PET-OMAD-S (machine-learned potential) run on TaNbCN (P63mc), neutral Nb vacancy, under -0.8% of biaxial strain in the (0001) plane, 32-atom cell, from the pure elements finished: formation energy = 2.69 eV
optB88-vdW run on SrLa (No. 187) (remark: doubtful: it includes the strain energy of another functional's geometry) finished: formation energy = 0.09 eV/atom